Computed values

| Compound | Symmetry | System | Theory | Result |
|---|---|---|---|---|
| PbSiGe2 | P3m1 | +2% biaxial strain in the (0001) plane | PET-OMAD-S (machine-learned potential) | average volume per atom 27 Å³ per atom |
| ordered PtGe0.5Si0.5 | No. 123 | on the lattice of Ru2GeSi | PBE | density of electronic states g(E) within roughly 0.2 eV on either side of the Fermi level 0.331 states/eV per atom |
| Zn2AsI | P-6m2 | at 2 GPa | PET-MAD-S 1.6 (machine-learned potential) | average volume per atom 22 Å³ per atom |
| Zn6SeS2Te3 | No. 157 | - | Stillinger-Weber (force field) | minimum optical phonon frequency ω_min at the Γ point (imaginary modes negative) 81.01 cm⁻¹ |